Simulation summary

Mg3Cd3Se5Te (P3m1)
functional: PBEsol0+SOC
volume: 27.8 Å³ per atom

Nb3Ru (Immm)
functional: PBEsol
energy of formation: -0.19 eV per atom

AgNiIn2Bi2 (F222)
functional: PET-OMat-S (machine-learned potential)
shear modulus (Hill average): 11.48 GPa
Young's modulus (Hill average): 32.43 GPa
Poisson's ratio (Hill average): 0.412
longitudinal speed of sound in a polycrystal: 2.816 km/s
transverse speed of sound in a polycrystal: 1.089 km/s
elastic Debye temperature: 128.8 K

Cd3IrAu2 (P4/mmm)
functional: PET-OMAD-S (machine-learned potential)
bulk modulus: 126 GPa

ordered Mg0.2Cd0.8S0.4Se0.6 (R3m), -1.5% uniaxial strain along [0001]
functional: HSE06
computed smallest direct gap: 1.853 eV
energy relative to the unstrained cell: 1.268 meV/atom
uniaxial stress, positive in tension: -0.992 GPa

Zn3Al2S5Se (R3), -1.5% biaxial strain in the (0001) plane
functional: RS-DDH
computed band gap: 3.86 eV

Ni4InSn7 (Amm2)
functional: r2SCAN
density of states within about 0.4 eV of the Fermi level: 0.409 states/eV per atom
highest zone-centre vibration of the computed cell: 189.1 cm⁻¹

Ti3VC2N2 (R-3m)
functional: HSE06
density of states within about 0.2 eV of the Fermi level: 0.274 states/eV per atom

Ca2ZnNSb (P4/mmm)
functional: PET-MAD-S 1.6 (machine-learned potential)
shear modulus (Hill average): 50.24 GPa
Young's modulus (Hill average): 120.4 GPa
elastic constant C11: 124.5 GPa
elastic constant C12: 19.99 GPa
elastic constant C13: 47.23 GPa
elastic constant C33: 123.4 GPa

Ga3AlN3Sb (P3m1)
functional: r2SCAN
remark: without LO-TO splitting
top optical phonon: 742 cm⁻¹

YTiB4 (Pmmm), 1 + 1 superlattice
functional: r2SCAN
resistivity at 300 K: 16.2 μΩ cm

ilmenite CdSnO3 (R-3), +1.2% biaxial strain in the (10-10) plane
functional: PBEsol
computed smallest direct gap: 1.103 eV
experiment: unstrained CdSnO3 (ilmenite, R-3): band gap = 3.07 eV

TaAuZn4 (P6/mmm)
functional: PBEsol
volume: 14.9 Å³ per atom

CaTiIrIn (F-43m)
functional: r2SCAN
remark: without LO-TO splitting
top optical phonon: 269 cm⁻¹

B2AsSb (R3m), +0.8% biaxial strain in the (0001) plane
functional: PET-MAD-S 1.6 (machine-learned potential)
energy relative to the unstrained cell: 1.735 meV/atom
mean in-plane stress, positive in tension: 2.240 GPa

LuInP2O8 (I-4m2)
functional: r2SCAN
density: 5.894 g/cm³
mean distance to the nearest neighbour: 1.656 Å
lattice constant a: 6.752 Å
lattice constant c: 5.929 Å
mean distance from Lu to its 8 nearest neighbours: 2.286 Å
mean distance from In to its 8 nearest neighbours: 2.279 Å

PbSbO2Br (P21/m)
functional: HSE06
density: 6.309 g/cm³
mean distance to the nearest neighbour: 2.278 Å
lattice constant a: 7.424 Å
lattice constant b: 4.135 Å
lattice constant c: 7.748 Å
β of the conventional cell: 102.7 °

In5AsSb4 (I-4m2)
functional: r2SCAN0
computed band gap: 0.69 eV

SrAuZn2Ge (I4mm)
functional: r2SCAN
volume: 20.5 Å³ per atom

TiHfCN (Pmm2)
functional: TM
energy of formation: -0.87 eV per atom

ordered Mg0.8Cd0.2O (I4/m)
functional: r2SCAN
volume: 10.2 Å³ per atom

CdCN2 (R-3m), -0.75% uniaxial strain along [11-20]
functional: PBEsol
remark: without LO-TO splitting
top optical phonon: 2020 cm⁻¹

Mo3N (P6_322), on the lattice of Ti3N
functional: r2SCAN
remark: without LO-TO splitting
top optical phonon: 545 cm⁻¹

ordered Sb2Se2Te0.5S0.5 (P2/m)
functional: vdW-DF2
lowest optical phonon at the zone centre (negative if imaginary): -57.91 cm⁻¹